Crystal; Symmetry; Case; Functional; Result; experiment
WS3; P-421m; -; DFT (PBEsol); "density 4.657 g/cm³; mean distance to the nearest neighbour 2.235 Å; lattice constant a 9.208 Å; lattice constant c 4.711 Å; mean distance from the S site to its first shell of neighbours 2.299 Å"; -
Ca1 Ir3 Rh1 Sr1; R-3m, No. 166; R-3m-type order, 25% pairs of dissimilar atoms; r2SCAN meta-GGA; "density 12.11 g/cm³; mean distance to the nearest neighbour 2.823 Å; lattice constant a 5.344 Å; lattice constant c 26.86 Å"; -
AgCo2SbTe4; I-42m; -; r2SCAN meta-GGA; "density 6.402 g/cm³; mean distance to the nearest neighbour 2.538 Å; lattice constant a 5.935 Å; lattice constant c 12.64 Å; mean distance from the Co site to its 4 nearest neighbours 2.434 Å"; -
Ba1 N2 Zr1; R-3m, No. 166; -; r2SCAN meta-GGA; "density 6.691 g/cm³; mean distance to the nearest neighbour 2.418 Å; lattice constant a 3.415 Å; lattice constant c 18.91 Å; mean distance from the Ba site to its 6 nearest neighbours 2.797 Å"; -
CoFe; Pnma; -; r2SCAN meta-GGA; "density 8.272 g/cm³; mean distance to the nearest neighbour 2.354 Å; lattice constant a 4.688 Å; lattice constant b 4.084 Å; lattice constant c 4.813 Å; mean distance from the Fe site to its 12 nearest neighbours 2.557 Å"; CoFe (phase not stated): density 8.3 g/cm³ (Permendur, nominal 50% Co)
Ga2 N4 Sc1 Y1; Pmm2, No. 25; -; HSE06 hybrid DFT; "density 4.989 g/cm³; mean distance to the nearest neighbour 2.036 Å; lattice constant a 3.393 Å; lattice constant b 6.812 Å; lattice constant c 4.743 Å; mean distance from the Y site to its 4 nearest neighbours 2.215 Å"; -
Pd2 S6 Si1; C2/m, No. 12; -; r2SCAN+D3(BJ); "density 4.259 g/cm³; mean distance to the nearest neighbour 2.327 Å; lattice constant a 14.83 Å; lattice constant b 3.398 Å; lattice constant c 6.888 Å; β of the conventional cell 103.2 °"; -
NbAu2Co; P4/mmm; -; DFT (PBEsol); "density 14.69 g/cm³; mean distance to the nearest neighbour 2.677 Å; lattice constant a 3.786 Å; lattice constant c 4.303 Å; mean distance from the Au site to its 12 nearest neighbours 2.803 Å"; -
Sc4RhPt2Ga; R-3m; -; r2SCAN meta-GGA; "density 8.674 g/cm³; mean distance to the nearest neighbour 2.807 Å; lattice constant a 4.643 Å; lattice constant c 22.85 Å; mean distance from the Pt site to its 14 nearest neighbours 3.036 Å"; -
CoPt2Fe; P4/mmm; -; DFT (PBEsol); "density 15.91 g/cm³; mean distance to the nearest neighbour 2.636 Å; lattice constant a 2.668 Å; lattice constant c 7.406 Å; mean distance from the Fe site to its 12 nearest neighbours 2.660 Å"; -
Ba2 O6 Sc1 Ta1; Pmm2, No. 25; -; DFT (PBEsol); "density 7.167 g/cm³; mean distance to the nearest neighbour 2.155 Å; lattice constant a 4.083 Å; lattice constant b 8.274 Å; lattice constant c 4.091 Å; mean distance from the Sc site to its 5 nearest neighbours 2.073 Å"; -
Pb1 Sc2; P4/nmm, No. 129; -; r2SCAN meta-GGA; "density 6.711 g/cm³; mean distance to the nearest neighbour 3.028 Å; lattice constant a 4.310 Å; lattice constant c 7.917 Å; mean distance from the Pb site to its 9 nearest neighbours 3.083 Å"; -
Co4 Mn3 Ni5; Pmm2, No. 25; -; DFT (PBEsol); "density 9.177 g/cm³; mean distance to the nearest neighbour 2.437 Å; lattice constant a 3.467 Å; lattice constant b 3.482 Å; lattice constant c 10.40 Å; mean distance from the Mn site to its 12 nearest neighbours 2.455 Å"; -
Ca2PdGa3Al4; P-4m2; -; r2SCAN meta-GGA; "density 4.300 g/cm³; mean distance to the nearest neighbour 2.683 Å; lattice constant a 4.213 Å; lattice constant c 10.96 Å; mean distance from the Pd site to its 4 nearest neighbours 2.534 Å"; -
Mn3 O2 Sn2; R-3m, No. 166; -; DFT (PBEsol); "density 7.140 g/cm³; mean distance to the nearest neighbour 2.112 Å; lattice constant a 5.198 Å; lattice constant c 12.95 Å; mean distance from the O site to its 3 nearest neighbours 1.912 Å"; -
La2 Lu1 Mg3 N3 O3; C2/m, No. 12; -; r2SCAN meta-GGA; "density 5.948 g/cm³; mean distance to the nearest neighbour 2.120 Å; lattice constant a 10.81 Å; lattice constant b 4.769 Å; lattice constant c 6.765 Å; β of the conventional cell 99.57 °"; -
Fe3Al; Fm-3m; -0.75% uniaxial strain along [110]; DFT (PBEsol); "density 7.137 g/cm³; mean distance to the nearest neighbour 2.445 Å; shortest distance from Al to its first shell of neighbours 2.446 Å; longest distance from Al to its first shell of neighbours 2.453 Å; mean transverse strain 0.250 %"; unstrained Fe3Al (Fm-3m): density 6.72 g/cm³
Fe5 Ga2 Sn1; I4/mmm, No. 139; -; DFT (PBEsol); "density 8.961 g/cm³; mean distance to the nearest neighbour 2.469 Å; lattice constant a 4.227 Å; lattice constant c 11.15 Å; mean distance from the Sn site to its 8 nearest neighbours 2.581 Å"; -
MgHgSe2; Cc; -; HSE06 hybrid DFT; "density 5.710 g/cm³; mean distance to the nearest neighbour 2.598 Å; lattice constant a 14.88 Å; lattice constant b 8.545 Å; lattice constant c 7.437 Å; β of the conventional cell 109.6 °"; -
Al1 Ca6 Ga1 O2; Fm-3m, No. 225; -; r2SCAN meta-GGA; "density 2.759 g/cm³; mean distance to the nearest neighbour 2.603 Å; lattice constant a 9.614 Å; mean distance from the Ga site to its 12 nearest neighbours 3.399 Å"; -
Fe2PdNi5; Pmmm; -; DFT (PBEsol); "density 9.472 g/cm³; mean distance to the nearest neighbour 2.473 Å; lattice constant a 3.545 Å; lattice constant b 3.564 Å; lattice constant c 7.099 Å; mean distance from the Pd site to its 12 nearest neighbours 2.545 Å"; -
Ag2 Gd1 In1; Pm-3m, No. 221; -; DFT (PBEsol); "density 9.507 g/cm³; mean distance to the nearest neighbour 2.947 Å; lattice constant a 6.985 Å"; -
As3 Fe2 Ti2 Zr2; Imm2, No. 44; -; r2SCAN meta-GGA; "density 7.107 g/cm³; mean distance to the nearest neighbour 2.555 Å; lattice constant a 7.177 Å; lattice constant b 11.80 Å; lattice constant c 6.783 Å"; -
F6 Pb1 Rb1 Rh1; F-43m, No. 216; -; HSE06 hybrid DFT; "density 6.164 g/cm³; mean distance to the nearest neighbour 2.170 Å; lattice constant a 8.189 Å; mean distance from the Pb site to its 12 nearest neighbours 2.896 Å"; -